DFT results

Formula  Space group  Theory  Density of states within about 0.2 eV of the Fermi level [states/eV per atom]  Mean Fermi velocity [10⁵ m/s]
intermetallic Pt2CuIn  I4/mmm  HSE06 hybrid DFT  0.225  11.74